| Formula | Symmetry | System | Method | Remark | Result |
|---|---|---|---|---|---|
| CaBi₂O₆ | P-31m | - | r2SCAN (on a learned potential's structures, which DFT didn't relax again where its forces were small, with any size correction from that potential's own relaxations) | - | Em (O vacancy, 3D) 1.38 eV |
| FeB-type hafnium monoboride | Pnma | dilute-limit Mg incorporation | r2SCAN meta-GGA | - | enthalpy of solution of Mg substituting for Hf 2.16 eV; heat of solution of magnesium on the hafnium sublattice at the solubility limit 2.18 eV; misfit volume of substitutional magnesium on the hafnium sublattice -1.4 Å³ |
| MnRuSb6 | C2/m | - | r2SCAN meta-GGA | - | volume per atom 26.1 A^3/atom |
| SbAs3Te6 | P21/m | interstitial C | the study of a defect (r2SCAN+rVV10, against HSE06's band edges) | - | energy of formation of the defect with the Fermi energy at the gap centre, in the growth limit that favours it 3.37 eV; interstitial formation energy at mid-gap (elemental reference) 3.37 eV |
| platinum digermanide (PtGe₂) | Fm-3m | - | r2SCAN meta-GGA | - | density 10.38 g/cm^3; E_hull (compound itself excluded from the hull) 67 meV per atom; E_coh 4.75 eV/atom; N(EF) 0.37 per eV per atom |
| Ba₃Au₄Ga₄(107) | Immm | - | r2SCAN meta-GGA | - | surface energy σ 0.65 J/m2 |
| Ca₃SbBO₃ | P6₃/mmc | - | DD-r2SCANH with spin-orbit coupling | - | theoretical band gap 3.36 eV |
| SmMnSbO | P4/nmm | - | r2SCAN meta-GGA | 4f moments left out | maximum on-site magnetic moment 4.01 μB; magnetization 0.00 T; min(E_non-FM) − EFM -348 meV per magnetic atom |
| TaNbO₄ | I4₁ | - | r2SCAN meta-GGA | - | net spin moment 0.00 μB/atom |
| Ga₂VO₄ | Imma | - | HSE06 hybrid DFT | - | theoretical Eg (direct) 0.79 eV |
| In₂TeSe₂ | Cc | - | HSE06 hybrid DFT | - | theoretical band gap 0.96 eV |
| Ca₂NiC | P-6m2 | - | r2SCAN meta-GGA | - | density 3.49 g/cm^3; E_coh 4.05 eV/atom; N(EF) 0.514 per eV per atom |